Simulation summary

r2SCAN shifted to the HSE06 gap gives Cs2CeO3 [Cmc21] a long-wavelength refractive index of 1.84, an ε_inf of 3.40, a real part of the complex refractive index at 589 nm of 1.89, a long-wavelength birefringence of 0.069, a birefringence at a wavelength of 589 nm of 0.085 and an Abbe number of 23. DFT-r2SCAN predicts that Zr3Zn2Ga4 [C2/m] has an elastic tensor component C44 of 92.3 GPa, an elastic tensor component C55 of 54.9 GPa, an elastic tensor component C66 of 92.4 GPa, an elastic tensor component C15 of -13.5 GPa, an elastic tensor component C25 of 12.2 GPa and an elastic tensor component C35 of -26.7 GPa. r2SCAN+U predicts that Ca3CuNi2(PO4)4 [No. 15] has a mean atoms-in-molecules (AIM) charge on Ca of 1.68 e, a mean atoms-in-molecules (AIM) charge on Cu of 1.27 e, a mean atoms-in-molecules (AIM) charge on Ni of 1.39 e, a mean atoms-in-molecules (AIM) charge on P of 3.87 e and a mean atoms-in-molecules (AIM) charge on O of -1.54 e. DFT-r2SCAN gives LuRuGe [No. 62] a bulk modulus B of 143 GPa.